(0 0 1)-oriented plutonium surface (Fddd), 10.5-Å-thick slab | r²SCAN | mean density of states in a window of roughly ±0.2 eV centred on EF 2.591 states/eV per atom
Mn4ScTi (F-43m), Ta on the Sc site, 1 of 4 replaced | PBEsol+DMFT | largest screened d-shell local moment in the paramagnetic phase 0.804 μ_B | largest unscreened (instantaneous) d-shell local moment 2.201 μ_B
molybdenum mononitride (P6_3/mmc), Zr on the Mo site (site 1 of 2), 1 of 36 replaced | HSE (remark: doubtful) | energy of substitution -2.4 eV
Sn2TiTe2Se4 (C2/m) | MACE-MPA-0 (machine-learned potential) (remark: doubtful: it includes the strain energy of another functional's geometry) | formation energy referenced to the P-31m phases of Sn2TiSe6 and Sn2TiTe6 9.485 meV/atom